First-principles data

amorphous gallium zinc oxide with an atomic Ga:Zn ratio of 1:1, Ga atom (bonded to 4 O and 1 H; to 4 O without the defect; 2.18 Å from the defect) at interstitial H (charge -1; as H on metal; nearest metals Ga at 1.6 Å, Ga at 2.2 Å, Ga at 3.0 Å, Zn at 3.1 Å and Zn at 3.3 Å) | LAK on r2SCAN geometries (remark: such values missed their lab check; a learned potential made the glass; usually not the lowest form at this charge) | ⁷¹Ga quadrupolar coupling constant C_Q 26.7 MHz
InGaZnO4 in the amorphous state, Ga atom (bonded to 4 O; 3.93 Å from the defect) at an O vacancy (charge +2; the missing O was bonded to 2 In and 1 Ga; nearest metals In at 2.3 Å, In at 2.5 Å, Ga at 3.0 Å, In at 3.2 Å and Ga at 3.4 Å) | DFT-r2SCAN (remark: such values missed their lab check; a learned potential made the glass) | ⁷¹Ga quadrupolar coupling constant C_Q 16.4 MHz | quadrupole asymmetry parameter η 0.77
amorphous indium gallium oxide with an atomic In:Ga ratio of 1:1, Ga atom (bonded to 4 O; 2.98 Å from the defect) at interstitial H (charge +1; as a hydroxyl; nearest metals Ga at 2.4 Å, In at 2.7 Å, Ga at 3.0 Å, Ga at 3.0 Å and In at 3.1 Å) | DFT-r2SCAN (remark: such values missed their lab check; a learned potential made the glass) | ⁷¹Ga quadrupolar coupling constant C_Q 22.9 MHz | quadrupole asymmetry parameter η 0.73
amorphous Ga-Zn oxide (Ga:Zn = 5:1), Ga atom (neighbours O at 1.82, 1.85 and 1.86 Å; H at 1.60 Å; nearest metal Zn at 3.10 Å; 1.6 Å from the defect) at an O vacancy holding one H (charge +1; as H on metal; the missing O was bonded to 2 Ga and 2 Zn; nearest metals Ga at 1.9 Å, Zn at 2.0 Å, Zn at 2.3 Å, Ga at 2.4 Å and Ga at 3.2 Å) | HSE06 on r2SCAN geometries (remark: such values missed their lab check; a learned potential made the glass) | ⁷¹Ga quadrupolar coupling constant C_Q -17.9 MHz | quadrupole asymmetry parameter η 0.68
amorphous gallium zinc oxide with an atomic Ga:Zn ratio of 2:1, Ga atom (bonded to 4 O at 1.80 to 2.00 Å), defect-free, melt-quenched sample 2 | LAK on r2SCAN geometries (remark: such values missed their lab check; a learned potential made the glass) | ⁷¹Ga quadrupolar coupling constant C_Q 23.7 MHz
amorphous Ga2O3, Ga atom (bonded to 4 O; 3.94 Å from the defect) at an O vacancy (charge +2; the missing O was bonded to 3 Ga; nearest metals Ga at 2.2 Å, Ga at 2.3 Å, Ga at 2.7 Å, Ga at 3.3 Å and Ga at 3.8 Å) | DFT-r2SCAN (remark: such values missed their lab check; a learned potential made the glass) | ⁷¹Ga quadrupolar coupling constant C_Q -19.0 MHz | quadrupole asymmetry parameter η 0.63
amorphous In-Ga-Zn-O (In:Ga:Zn = 1:3:2), Ga atom (bonded to 5 O; to 4 O without the defect; 3.64 Å from the defect) at an O vacancy (charge 0; the missing O was bonded to 2 In and 1 Ga; nearest metals Ga at 1.6 Å, In at 1.7 Å, In at 2.2 Å, Zn at 2.7 Å and Ga at 2.7 Å) | DFT-r2SCAN (remark: such values missed their lab check; a learned potential made the glass) | ⁷¹Ga quadrupolar coupling constant C_Q 25.6 MHz | quadrupole asymmetry parameter η 0.18
amorphous indium gallium oxide with an atomic In:Ga ratio of 3:1, Ga atom (bonded to 4 O; 4.00 Å from the defect) at an O vacancy (charge +2; the missing O was bonded to 4 In; nearest metals In at 2.4 Å, In at 2.5 Å, In at 2.6 Å, In at 3.1 Å and In at 3.2 Å) | HSE06 on r2SCAN geometries (remark: such values missed their lab check; a learned potential made the glass; includes a lasting rearrangement of the glass) | ⁷¹Ga quadrupolar coupling constant C_Q -13.6 MHz
amorphous In-Ga-Zn-O (In:Ga:Zn = 4:2:3), Ga atom (bonded to 4 O at 1.78 to 1.91 Å), defect-free, melt-quenched sample 5 | DFT-r2SCAN (remark: such values missed their lab check; a learned potential made the glass; the sign means little, as η is near 1) | ⁷¹Ga quadrupolar coupling constant C_Q -23.2 MHz | quadrupole asymmetry parameter η 0.93
amorphous In-Ga-Zn oxide (In:Ga:Zn = 1:1:2), Ga atom (bonded to 4 O; 3.86 Å from the defect) at interstitial H (charge -1; as H on metal; nearest metals In at 1.8 Å, In at 1.9 Å, Zn at 2.2 Å, Zn at 2.9 Å and Zn at 3.2 Å) | LAK on r2SCAN geometries (remark: such values missed their lab check; a learned potential made the glass; usually not the lowest form at this charge; includes a lasting rearrangement of the glass) | ⁷¹Ga quadrupolar coupling constant C_Q -14.8 MHz
amorphous In-Ga-Zn-O (In:Ga:Zn = 2:1:1), Ga atom (bonded to 5 O; 2.73 Å from the defect) at interstitial H (charge +1; as a hydroxyl; nearest metals Zn at 2.5 Å, Ga at 2.5 Å, In at 2.6 Å, Ga at 2.7 Å and In at 2.8 Å) | HSE06 on r2SCAN geometries (remark: such values missed their lab check; a learned potential made the glass) | ⁷¹Ga quadrupolar coupling constant C_Q 18.9 MHz
amorphous In-Ga-Zn-O (In:Ga:Zn = 10:1:1), Ga atom (bonded to 6 O at 1.97 to 2.05 Å), defect-free, melt-quenched sample 3 | DFT-r2SCAN (remark: such values missed their lab check; a learned potential made the glass) | ⁷¹Ga quadrupolar coupling constant C_Q -11.2 MHz | quadrupole asymmetry parameter η 0.83